Simulation summary

crystal	system	method	remark	direct multiphonon capture cross-section at 300 K (electron capture at charge -2) [cm²]
4H-SiC	complex formed by a Si vacancy defect and Ti replacing Si, hk configuration on Si sites, total magnetic moment 2 μ_B for q = -2 and 1 μ_B for q = -3	r2SCAN + one-dimensional multiphonon theory with HSE06 coupling	from an extrapolated curve; such values missed their lab check badly, and real capture can be far faster	1.6e-19